{"formula": "lone iridium adatom at an A step on Ir(111) whose edge has antimony in every second site", "xc": "r²SCAN+rVV10", "remark": "this method missed its lab check on metal adatoms; the adatom is metastable, as it's lower once it enters or rearranges the surface; the added element's arrangement is assumed", "adsorption energy at the base of the step, with respect to an isolated atom (negative means binding) [eV]": -6.593}
{"formula": "gas-phase reaction AlBr3(py) → AlBr3 + pyridine", "case": "py: pyridine", "xc": "a collision-limit estimate on PBE0-D3(BJ)", "remark": "not checked against measurements", "upper-bound log10 k(p→∞) at 200 °C, with k in s⁻¹": -0.1, "upper-bound log10 k(p→∞) at 300 °C, with k in s⁻¹": 3.1, "upper-bound log10 k(p→∞) at 400 °C, with k in s⁻¹": 5.4}
{"formula": "gas-phase reaction S(OiPr)2 → S(OH)(OiPr) + propene", "xc": "ωB97M(2)//PBE0-D3(BJ)", "remark": "not checked against measurements", "reaction enthalpy ΔH_r at T = 298 K [kJ/mol]": 80.6}
{"formula": "am-InGaZnO4", "case": "O atom (bonded to 3 Ga and 1 Zn; 2.63 Å from the defect) at interstitial H (charge -1; as a hydroxyl; nearest metals Ga at 2.3 Å, Ga at 2.4 Å, Zn at 2.4 Å, In at 2.6 Å and Zn at 2.7 Å)", "xc": "r2SCAN meta-GGA", "remark": "not checked against measurements; a learned potential made the glass; it may ionize in a larger cell; metals trap two of the electrons, and in HSE06 such forms are almost never as stable as charge +1; includes a lasting rearrangement of the glass; without the cell's charged background, about 0.2 eV higher per unit of positive charge; with the core hole its sign may differ", "initial-state O 1s core-level shift (CLS) from the mean O binding energy in the defect-free film [eV]": 0.26, "O 1s binding energy shift in the initial-state approximation, relative to the same atom without the defect [eV]": -0.35}
{"formula": "the gas-phase dissociative ionization e⁻ + MoCpCl(CO)2 → MoCl(CO)2 + Cp⁺ + 2 e⁻", "xc": "PBE0-D3(BJ)//ωB97X-D3(BJ)", "remark": "not checked against measurements; a ground state's spin is unsure", "thermodynamic threshold (T = 0 K) [eV]": 12.16}
{"formula": "beta-Si3N4", "case": "H in an interstitial position adjacent to a C atom occupying a Si lattice site, spin magnetic moments of 0 and 1 μB in charge states +1 and 0, respectively", "xc": "r2SCAN meta-GGA", "remark": "one charge is never the lowest (negative U); one vibration describes it poorly; such values missed their lab check", "electron–phonon coupling strength (Huang–Rhys factor) in charge state +1, from the geometry of charge state 0": 10, "ħω_eff, charge state q = +1, along the +1/0 configuration coordinate [meV]": 119, "electron–phonon coupling strength (Huang–Rhys factor) in charge state 0, from the geometry of charge state +1": 7.9, "ħω_eff, charge state q = 0, along the +1/0 configuration coordinate [meV]": 122, "PL FWHM (0 K, electron capture, initial charge +1) [eV]": 0.49, "emission linewidth at 0 K for hole capture by the 0 charge state [eV]": 0.59}
{"formula": "amorphous carbon-doped silicon oxide (SiCOH) with a methyl/Si molar ratio of two thirds (represented by Si27C18O45H54)", "case": "one Cl2 molecule, solute at rest in its lowest-energy site in one amorphous cell, centred 1.96 Å from the nearest atom of the solute-free host, minimum solute–host separation r(Cl–H) = 2.74 Å", "xc": "r²SCAN+rVV10", "remark": "the glass is a bond-switching model; for the intact gas, which may also react with the glass", "highest harmonic eigenfrequency of the guest with the glass immobilised [cm-1]": 530, "harmonic vibrational frequency of the guest's 2nd highest mode with the glass atoms frozen [cm-1]": 140, "3rd highest harmonic frequency from the guest-only partial Hessian [cm-1]": 100, "4th highest guest harmonic frequency in the frozen-host approximation [cm-1]": 80, "5th highest guest harmonic frequency in the frozen-host approximation [cm-1]": 80, "6th highest guest harmonic frequency in the frozen-host approximation [cm-1]": 50}
{"formula": "HF attack on a Si(OH)F2-OSi(OH)3 cluster representing SiO2 with Si–O bond rupture in aqueous medium", "case": "3 added explicit waters, c(etchant) = 1 mol/L, associative path instead of the lowest path located", "xc": "LC-ωPBE-D3(BJ)/SMD//B3LYP-D4", "remark": "this method missed its lab check", "maximum Gibbs energy rise from the reactants or any minimum to a later transition state at 25 °C [kJ/mol]": 38.2}
{"formula": "reaction PtCl2(a) → PtCl(a) + Cl(a) on PtSi(011), Si termination, b < a < c axis convention", "xc": "r²SCAN+rVV10//rev-vdW-DF2", "remark": "this method puts whole depositions too far uphill", "reaction energy with each species adsorbed separately [eV]": -0.63}
{"formula": "α-cristobalite SiO2(101) with 4.9 Q3 silanols (single Si-OH) per nm²", "case": "reaction O-Hf(NEt2)3* → O-Hf(NEt2)(NEtCHMe)* + HNEt2 (hydrogen transfer between ligands; following O-H* + Hf(NEt2)4 → O-Hf(NEt2)3* + HNEt2; the grafted Hf is bonded to one O and one OH of the surface), 1.63 nm² surface cell", "xc": "RPBE//r²SCAN+rVV10", "remark": "not checked against measurements", "reaction energy to the separated products at the best site found [eV]": 0.91}
{"formula": "Si(100)(2×1) with 0.5 ML OH and 0.5 ML H paired on each dimer, with OH confined to one side of the row", "case": "O atom (in CO2; bonded to C) of reacted CO2 (inserted into a surface Si-Si bond), surface coverage 0.85 nm⁻²", "xc": "r²SCAN ΔSCF on r²SCAN+rVV10 geometries", "remark": "not checked against measurements; other products may be lower; less sure, as electrons probably drifted into a level that the hole pulls down", "O 1s binding energy shift relative to O bonded to C in gas-phase CO2 [eV]": -5.47, "final-state contribution to the O 1s core-level shift relative to O bonded to C in gas-phase CO2 [eV]": -3.49}
{"formula": "alpha-Ga2O3", "sg": "R-3c, #167", "case": "Fe atom occupying a Ga lattice site", "xc": "r²SCAN with HSE06 band edges", "remark": "a charge may not be stable; such peaks were too low in GaN; this method missed its lab check on levels", "PL band maximum ħω_max for radiative capture of a CBM electron in charge state +1 [eV]": 1.97}